Computed values

W3CrB4 (Imm2), (100) surface, 7.7 Å film / v2-sregTM / work function Φ 4.7 eV
FeZr2Sc, slab cut parallel to the (001) plane, about 8 Å thick (on the ordered crystal's own axes), with Mn for the outermost Fe / r2SCAN / work function Φ 3.6 eV